In experiments on BiTeI (P-3m1), the band gap is 0.38 eV. According to r2SCAN+rVV10, orthorhombic bismuth tellurium iodide in Pnma has a calculated min. direct gap of 1.39 eV.